Computed values

1. InGaZnO4 with an amorphous structure, Zn atom (bonded to 4 O; 3.22 Å from the defect) at interstitial H (charge -1; as H on metal; nearest metals Zn at 1.6 Å, Ga at 1.7 Å, Zn at 3.0 Å, Zn at 3.2 Å and Ga at 3.3 Å): HSE06 on r2SCAN geometries (remark: such values missed their lab check; a learned potential made the glass; usually not the lowest form at this charge) C_Q(⁶⁷Zn) 24.4 MHz
2. a-HfO2 (6.7 OH/nm²), C atom (bonded to H and 2 N; C-N 1.33 to 1.34 Å) of intact adsorbed 1,2,4-triazole, 0.84 nm⁻² coverage: r2SCAN on r2SCAN+rVV10 geometries (remark: one small patch, and a learned potential made the glass; less sure, as electrons probably drifted into a level that the hole pulls down) final-state partial charge on C from Bader analysis, including the charge of the core hole -0.21 e, screening electrons gained by the adsorbate with the core hole (Bader count, which overstates charge transfer) 0.17
3. amorphous-phase SiO2, reaction Si-O + NH3 → Si-NH2 + H-O of one molecule with one Si-O bond, attack on the Si of an SiO4 unit at one 1.63 Å bond chosen for a low saddle point, leaving O shared by 2 Si with a bridging angle of 143°: transition-state theory on r2SCAN+rVV10 (remark: not checked against measurements; a learned potential made the glass; other bonds change too; may be several orders of magnitude too high; no tunnelling or back reaction) log₁₀ of the pseudo-first-order rate constant per bond in s⁻¹, in equilibrium with gas at 1 bar and 25 °C -2.7
4. two-step thermal ALD cycle for Ru on Ru(10-15) (Ru(cymene)(chd) followed by H2O), doses: 10 Pa for 2 s then 100 Pa for 10 s, with 5 s purges, chd: 1,3-cyclohexadiene, cymene: p-cymene: a mean-field microkinetic model on rev-vdW-DF2 (worse than guessing on published processes) (remark: this model missed its lab check; every site acts as a step edge in the model; the precursor already loosens a ligand as it lands; the model has no sink for the precursor's carbon, so any that stays limits growth; no growth of Ru, with solid RuO2 favoured; that may be false, as this functional puts deposition too far uphill; deposition starts late, within 200 more cycles) net growth per cycle (GPC) of Ru at 200 °C 0.00 atoms/nm²
5. BN (F-43m), W on B's site: r²SCAN (remark: this charge state isn't settled) tungsten Bader net charge at a total defect charge of -1 1.30 e
6. bond scission of adsorbed NH2 that gives NH* and H* on molybdenum (111): RPBE//rev-vdW-DF2 E_a from the adsorbed reactant 1.14 eV
7. diamond cubic Si (Fd-3m), interstitial Al: HSE06 (remark: a charge may not be stable; a lower state may be missing; this method missed its lab check on levels) zero-phonon line for electron capture in charge state +2 0.94 eV, Franck–Condon relaxation energy on electron trapping by the +2 charge state 0.03 eV, emission peak energy for radiative electron capture in charge state +2 0.91 eV, free-to-bound emission linewidth at 300 K (electron capture in charge state +2) 0.09 eV
8. GaN with 8.33% cation-site Y doping in the layered-hexagonal (h-BN-type) phase, layers held planar, in-plane cell vectors of the wurtzite phase's (0001) plane scaled by -2% biaxial strain, one special quasi-random Ga44Y4N48 cell: LDA (remark: not checked against measurements) a lattice parameter 3.142 Å, cell length c 5.544 Å